## thermal ALD cycle MoOCl4 / purge / HCHO / purge for Mo on Mo(110), doses: 10 Pa for 2 s then 100 Pa for 10 s, with 5 s purges
a mean-field microkinetic model on RPBE//rev-vdW-DF2 (worse than guessing on published processes) results
remark: this model missed its lab check; saturation is unsure, as dense layers rebuild the surface; no growth of Mo, with solid Mo4O11 favoured; that may be false, as this functional puts deposition too far uphill
net Mo gain per ALD cycle at a substrate temperature of 100 °C: 0.00 atoms/nm²
net Mo gain per ALD cycle at a substrate temperature of 200 °C: 0.00 atoms/nm²
net Mo gain per ALD cycle at a substrate temperature of 300 °C: 0.00 atoms/nm²
net Mo gain per ALD cycle at a substrate temperature of 400 °C: 0.00 atoms/nm²